DFT results

With harmonic transition-state theory on rev-vdW-DF2, we obtain for the reaction MoOBr3* → MoBr3* + O* on Mo(111) (remark: this method missed its lab check on barriers; only an estimate, as no saddle converged; further bonds break past the saddle) a log10(kf/s⁻¹) at 200 °C of 11.7, a log10(kf/s⁻¹) at 300 °C of 11.8, a log10(kf/s⁻¹) at 400 °C of 11.9 and a log₁₀(k_−1/s⁻¹), reverse step, per site with θ = 1 for each reacting adsorbate, T = 300 °C of -2.8.
With harmonic transition-state theory on RPBE//rev-vdW-DF2, we obtain for the reaction Ru(EtCp)(dmpd)* → Ru(CH3C(CH)CHC(CH2)CH3)(EtCp)* + H* on Ru(10-15) (dmpd: 2,4-dimethylpentadienyl) a log10(kf/s⁻¹) at 200 °C of 10.1, a log10(kf/s⁻¹) at 300 °C of 10.6, a log10(kf/s⁻¹) at 400 °C of 11.0, a log₁₀(k_−1/s⁻¹), reverse step, per site with θ = 1 for each reacting adsorbate, T = 300 °C of 0.1 and a log10 γ at 300 °C, γ = reaction probability per gas-surface collision of 0.0.
Calculations on the reaction RhCp(CO)2* → Rh(CO)2* + (Cp)* on Rh(111) precovered with 5.1 H per nm² (surface cell area 1.57 nm²) with harmonic transition-state theory on r²SCAN+rVV10//rev-vdW-DF2 (remark: the same calculation in rev-vdW-DF2 missed its lab check on clean surfaces' barriers; only an estimate, as no saddle converged; the slab's lower magnetic state isn't used; may be too fast, as any rise to the separated fragments isn't counted; DFT didn't follow the whole path) yield a log10(kf/s⁻¹) at 200 °C of 8.1, a log10(kf/s⁻¹) at 300 °C of 8.9, a log10(kf/s⁻¹) at 400 °C of 9.5 and a log10 of the reactive uptake coefficient at 300 °C, excluding site blocking by the layer of 0.0.
With harmonic transition-state theory on r²SCAN+rVV10//rev-vdW-DF2, we obtain for the reaction CH2NH2* → CHNH2* + H* on Co(0001) (remark: the same calculation in rev-vdW-DF2 missed its lab check on barriers) a log10(kf/s⁻¹) at 200 °C of 6.3, a log10(kf/s⁻¹) at 300 °C of 7.4, a log10(kf/s⁻¹) at 400 °C of 8.2 and a log₁₀(k_−1/s⁻¹), reverse step, per site with θ = 1 for each reacting adsorbate, T = 300 °C of 6.5.
With harmonic transition-state theory on RPBE//rev-vdW-DF2, we obtain for the reaction Ta(CH3CH(CH2)CH3)F4* → TaF4* + CH3CH(CH2)CH3* on Al-terminated Al3Ta(110) (remark: the barrier may be too low, as DFT didn't follow the whole path) a log10(kf/s⁻¹) at 200 °C of 8.2, a log10(kf/s⁻¹) at 300 °C of 9.0, a log10(kf/s⁻¹) at 400 °C of 9.6 and a log₁₀(k_−1/s⁻¹), reverse step, per site with θ = 1 for each reacting adsorbate, T = 300 °C of 4.2.
Calculations on CH2CH2I(a) → CH2CHI(a) + H(a) on the Ir(111) facet with harmonic transition-state theory on RPBE//rev-vdW-DF2 yield a log10(kf/s⁻¹) at 200 °C of 0.7, a log10(kf/s⁻¹) at 300 °C of 2.9, a log10(kf/s⁻¹) at 400 °C of 4.5 and a log₁₀(k_−1/s⁻¹), reverse step, per site with θ = 1 for each reacting adsorbate, T = 300 °C of 3.6.
With harmonic transition-state theory on optB88-vdW//rev-vdW-DF2, we obtain for the surface reaction CH3CHCH2(ads) → CH3CCH2(ads) + H(ads) on the Mo/N-terminated (001) plane of β-Mo2N (remark: the same calculation in rev-vdW-DF2 missed its lab check on barriers) a log10(kf/s⁻¹) at 200 °C of 9.0, a log10(kf/s⁻¹) at 300 °C of 9.7, a log10(kf/s⁻¹) at 400 °C of 10.3, a log₁₀(k_−1/s⁻¹), reverse step, per site with θ = 1 for each reacting adsorbate, T = 300 °C of 7.7 and a log10 γ at 300 °C, γ = reaction probability per gas-surface collision of 0.0.
Calculations on the surface step NbF* + H* → Nb* + HF* over Si-terminated NbSi2(10-12) with harmonic transition-state theory on rev-vdW-DF2 (remark: this method missed its lab check on barriers; only an estimate, as no saddle converged) yield a log₁₀(k1/s⁻¹), forward step, per site with θ = 1 for each adsorbed reactant, T = 200 °C of -11.7, a log₁₀(k1/s⁻¹), forward step, per site with θ = 1 for each adsorbed reactant, T = 300 °C of -7.0 and a log₁₀(k1/s⁻¹), forward step, per site with θ = 1 for each adsorbed reactant, T = 400 °C of -3.8.
With harmonic transition-state theory on RPBE//rev-vdW-DF2, we obtain for the reaction Al(C2H5)2(EtCp)* → Al(C2H5)(EtCp)* + C2H5* on Al/Ni-terminated NiAl(110) (remark: a bond is so stretched that an adsorbate may be little more than its pieces; the path may not begin at the reactant's pose; the reactant is unbound in this method, so this means little) a log10(kf/s⁻¹) at 200 °C of 10.4, a log10(kf/s⁻¹) at 300 °C of 10.7 and a log10(kf/s⁻¹) at 400 °C of 11.0.
With harmonic transition-state theory on optB88-vdW//rev-vdW-DF2, we obtain for the splitting of SiIOH* into OH* and SiI* on the tetragonal MoSi2(112) surface with silicon as the outermost layer (remark: the same calculation in rev-vdW-DF2 missed its lab check on barriers; no saddle, as the path falls straight to the products; further bonds break past the saddle) a log10(kf/s⁻¹) at 200 °C of 10.7, a log10(kf/s⁻¹) at 300 °C of 11.0 and a log10(kf/s⁻¹) at 400 °C of 11.3.
With harmonic transition-state theory on optB88-vdW//rev-vdW-DF2, we obtain for the dissociation of adsorbed SiClOCH(CH3)2 into adsorbed CH3CH(CH3)O and SiCl on Si-terminated C49 TiSi2(021) (lattice parameters a < c < b) (remark: the same calculation in rev-vdW-DF2 missed its lab check on barriers) a log10(kf/s⁻¹) at 200 °C of 8.0, a log10(kf/s⁻¹) at 300 °C of 8.8, a log10(kf/s⁻¹) at 400 °C of 9.4 and a log₁₀(k_−1/s⁻¹), reverse step, per site with θ = 1 for each reacting adsorbate, T = 300 °C of 3.7.
With harmonic transition-state theory on r²SCAN+rVV10//rev-vdW-DF2, we obtain for CH3C(N)CH2O(a) → CH3C(CH2)N(a) + O(a) on the Cu(111) facet (remark: the same calculation in rev-vdW-DF2 missed its lab check on barriers) a log10(kf/s⁻¹) at 200 °C of -0.1, a log10(kf/s⁻¹) at 300 °C of 2.1, a log10(kf/s⁻¹) at 400 °C of 3.7 and a log₁₀(k_−1/s⁻¹), reverse step, per site with θ = 1 for each reacting adsorbate, T = 300 °C of 5.6.